DFT results

Ba2PdAu6Si in R-3m, (10-10) surface, 7.6 Å film by hybrid DFT (HSE06) → work function 4.0 eV
titanium aluminum nitride TiAl3N4 in I4/mmm, (100)-oriented surface, 6.2 Å film by hybrid DFT (HSE06) → work function 1.8 eV